Calculated properties

harmonic transition-state theory on r2SCAN+rVV10//rev-vdW-DF2 predicts that AlH(CH₃)₂I* → AlH(CH₃)₂* + I* on the Al-terminated Al₃Ti(110) surface (remark: the same calculation in rev-vdW-DF2 missed its lab check on barriers; a bond is so stretched that an adsorbate may be little more than its pieces; the path may not begin at the reactant's pose) has a log10 of the forward rate constant in s⁻¹ (200 °C) of 11.2, a log10 of the forward rate constant in s⁻¹ (300 °C) of 11.3 and a log10 of the forward rate constant in s⁻¹ (400 °C) of 11.4. r2SCAN+rVV10 predicts that Mg-substituted wurtzite ZnO (33.3% cation-site substitution) ((0001) film at -3% biaxial strain, one quasi-random Zn32Mg16O48 cell, lowest unconstrained path found for polarization reversal in 48 formula units) has a volume per cation site (at the transition state) of 23.31 Å³, a c/a ratio (at the transition state) of 1.736 and a calculated band gap (at the transition state) of 1.90 eV. hybrid DFT (HSE06) gives V_O defect in the interface region of a-HfO₂ on a-InGaZnO₄ (1.1 Å into the amorphous HfO2 from interface 1) (remark: one site in one model; shallow levels aren't counted; a nearby site is lower; a lower state of another sort isn't counted; a lower structure may be missing) a stable charge across the gap of amorphous InGaZnO4 of 2 e. transition-state theory on r2SCAN+rVV10 gives tetrakis(dimethylamido)hafnium adsorbed on amorphous Si₃N₄ with surface densities of 4.3 NH₂ and 4.3 NH per nm² (1.16 nm² cell) (remark: not checked against measurements; one patch of a glass that a learned potential made; the adsorbed molecule has a nearly broken bond; the slab has a lower form) a Arrhenius activation energy of molecular desorption (250 °C) of 1.10 eV, a log10 of the prefactor of molecular desorption in s⁻¹ (250 °C) of 23.6, a log10 of the rate constant of molecular desorption in s⁻¹ (150 °C) of 10.5 and a log10 of the rate constant of molecular desorption in s⁻¹ (250 °C) of 13.0. r2SCAN+rVV10 gives an unsupported 6-cation-layer (100) slab cleaved from ferroelectric o-HfO₂ (Pca21) (polar axis c, with 1 × (O replaced by 2 F) on each face per 25 Å² cell) (remark: not checked against measurements) a mean bond length in cation layer 1 (counted from the surface, mean of both faces) of 2.079 Å, a mean bond length in cation layer 2 (counted from the surface, mean of both faces) of 2.126 Å and a mean bond length in cation layer 3 (counted from the surface, mean of both faces) of 2.129 Å. r2SCAN+rVV10 predicts that the reaction HfCp(NMe2)3 → Hf(C5H5)(NMe2)2* + NMe2* (with further changes of bonds; HfCp(NMe2)3 = (cyclopentadienyl)tris(dimethylamido)hafnium) on Cu₂O(100) slab with 5.6 bridge-bonded OH per nm² (native Cu oxide model) (1.43 nm² cell) (remark: other bonds change too) has a length of the new Hf-O bond in the product of 1.91 Å and a length of the new N-Cu bond in the product of 1.90 Å. r2SCAN on r2SCAN+rVV10 geometries predicts that a surface Co atom (bonded to 9 Co, and to S of the adsorbate; 0.1 Å above the adsorbate-free surface's top heavy atom; one of 3 alike) beside reacted EtSH (split into C2H5S (on Co) and H (on Co)) on adsorbate-free Co (0001) facet (coverage 1.19 per nm²) (remark: other products may be lower) has a Bader charge of Co (ground state) of 0.07 e, a Bader charge of Co (with the core hole, counting its charge) of -0.04 e, a local spin moment of Co (ground state) of 1.70 μB and a local spin moment of Co (with the core hole) of 0.44 μB. DFT (r2SCAN) predicts that an O atom (bonded to 1 In, 1 Ga and 1 Zn; to 2 In, 1 Ga and 1 Zn without the defect; 3.52 Å from the defect) at interstitial H (charge -1; as a hydroxyl; nearest metals Ga at 2.5 Å, In at 2.6 Å, In at 2.7 Å, Ga at 2.8 Å and In at 3.1 Å) in amorphous phase of In-Ga-Zn-O with 4:1:1 cation stoichiometry (remark: not checked against measurements; a learned potential made the glass; metals trap two of the electrons, and in HSE06 such forms are almost never as stable as charge +1; includes a lasting rearrangement of the glass; without the cell's charged background, about 0.2 eV higher per unit of positive charge; with the core hole its sign may differ) has an initial-state O 1s binding-energy shift (relative to its element's mean in the defect-free film) of -0.34 eV and an initial-state O 1s binding-energy shift (relative to the same atom without the defect) of -0.90 eV.